First-principles data

Task: estimate the GGA-PBEsol result for La3Ni4InGa (Cm).
Answer: volume 20 Å³ per atom